Computed values

Compound & Symmetry & Case & Functional & Remark & Result \\
\hline
rock-salt TiN & Fm-3m & Sb on Ti's site & DFT-r2SCAN & not checked against measurements & V$_{rel}$ 8.1 Å^3; formation energy sensitivity to equibiaxial tensile strain in the (001) plane, ∂E$_{form}$/∂ε -234 meV/%; formation energy change per unit tensile strain under [100] uniaxial stress -96 meV/% \\
tetragonal rutile SnO$_{2}$ & - & O-site C, in its lowest form at each charge & DD-r²SCAN & not checked against measurements & relaxation volume ΔV$_{rel}$ of the -1 charge state, Fermi energy at the valence band edge 7.9 Å^3; relaxation volume (charge state -1, electron reservoir at the CBM) -0.7 Å^3 \\
cubic diamond (C) & - & substitutional Se impurity, in its lowest form at each charge & DD-r²SCAN & - & relaxation volume ΔV$_{rel}$ of the +2 charge state, Fermi energy at the valence band edge 11.3 Å^3; relaxation volume (charge state +2, electron reservoir at the CBM) 13.1 Å^3; strain derivative of the defect formation energy, dE_f/dε, for biaxial tension in the (001) plane, q = +2, E$_{F}$ at the VBM -591 meV/%; strain derivative of the defect formation energy under uniaxial tension along [110], charge state +2, Fermi level at the VBM -293 meV/% \\
periclase (MgO) & - & H–N complex (H$_\text{i}$–N$_\text{O}$), in its lowest form at each charge & DFT-HSE06 & not checked against measurements & relaxation volume in charge state 0 5.3 Å^3; rate of change of formation energy with (001) in-plane biaxial tensile strain at charge 0 -75 meV/%; dE_f/dε for uniaxial stress ∥ [110] (ε > 0 in tension, q = 0, min. over orientations) -54 meV/%; dE_f/dε for uniaxial stress ∥ [110] (ε > 0 in tension, q = 0, max. over orientations) -17 meV/% \\
ordered Hf$_{0.5}$Zr$_{0.5}$O$_{2}$ & Pc & F–Al complex (F$_\text{O}$–Al$_\text{Hf}$), an ordered alloy, in its lowest form at each charge & DD-r²SCAN & not checked against measurements & relaxation volume ΔV$_{rel}$ of the -1 charge state, Fermi energy at the valence band edge 1.1 Å^3; relaxation volume (charge state -1, electron reservoir at the CBM) -1.1 Å^3 \\
hcp Ru & P63/mmc & Si on Ru's site next to a vacancy of Ru, in the lowest form on its migration path & DFT-PBEsol & a rival form or path lies close; this method missed its lab check & V$_{rel}$ -4.9 Å^3 \\
theta-Al$_{2}$O$_{3}$ & - & H–H complex (H$_\text{i}$–H$_\text{i}$), in its lowest form at each charge & DD-r²SCAN & the pair may not be bound; not checked against measurements & relaxation volume ΔV$_{rel}$ of the +2 charge state, Fermi energy at the valence band edge 5.4 Å^3; relaxation volume (charge state +2, electron reservoir at the CBM) 19.9 Å^3; strain derivative of the defect formation energy, dE_f/dε, for biaxial tension in the (001) plane, q = +2, E$_{F}$ at the VBM -156 meV/%; strain derivative of the defect formation energy under uniaxial tension along [100], charge state +2, Fermi level at the VBM -70 meV/% \\
monoclinic ZrO2 & P21/c & interstitial In, in the lowest form on its migration path & DFT-PBEsol & a rival form or path lies close; not checked against measurements & relaxation volume ΔV$_{rel}$ of the +1 charge state, Fermi energy at the valence band edge 17.1 Å^3; relaxation volume (charge state +1, electron reservoir at the CBM) 18.1 Å^3 \\
ZB GaAs & - & vacancy–As complex (V$_\text{Ga}$–As$_\text{Ga}$), in its lowest form at each charge & DFT-HSE06 & - & relaxation volume in charge state 0 -12.8 Å^3; minimum dE_f/dε over defect orientations for biaxial tensile strain in the (001) plane, charge state 0 60 meV/%; upper bound over defect orientations of the formation energy change per unit tensile biaxial strain in the (001) plane, defect charge 0 70 meV/%; dE_f/dε for uniaxial stress ∥ [110] (ε > 0 in tension, q = 0, min. over orientations) 6 meV/%; dE_f/dε for uniaxial stress ∥ [110] (ε > 0 in tension, q = 0, max. over orientations) 56 meV/% \\
β-Ga$_{2}$O$_{3}$ & - & N–Li complex (N$_\text{O}$–Li$_\text{Ga}$), in its lowest form at each charge & DD-r²SCAN & not checked against measurements & relaxation volume ΔV$_{rel}$ of the +1 charge state, Fermi energy at the valence band edge 5.4 Å^3; relaxation volume (charge state +1, electron reservoir at the CBM) 12.5 Å^3 \\
Ga1 In1 O4 Zn1 & P2/m & oxygen divacancy (V$_\text{O}$–V$_\text{O}$), with its cations ordered, in its lowest form at each charge & DFT-HSE06 & not checked against measurements & relaxation volume ΔV$_{rel}$ of the +2 charge state, Fermi energy at the valence band edge 7.3 Å^3; relaxation volume (charge state +2, electron reservoir at the CBM) 14.7 Å^3; strain derivative of the defect formation energy, dE_f/dε, for biaxial tension in the (001) plane, q = +2, E$_{F}$ at the VBM 199 meV/%; strain derivative of the defect formation energy under uniaxial tension along [100], charge state +2, Fermi level at the VBM -38 meV/% \\
diamond cubic Si & - & substitutional B impurity, in its lowest form at each charge & DFT-r2SCAN & - & relaxation volume ΔV$_{rel}$ of the -1 charge state, Fermi energy at the valence band edge -18.2 Å^3; relaxation volume (charge state -1, electron reservoir at the CBM) -15.3 Å^3; strain derivative of the defect formation energy, dE_f/dε, for biaxial tension in the (001) plane, q = -1, E$_{F}$ at the VBM 139 meV/%; strain derivative of the defect formation energy under uniaxial tension along [110], charge state -1, Fermi level at the VBM 65 meV/% \\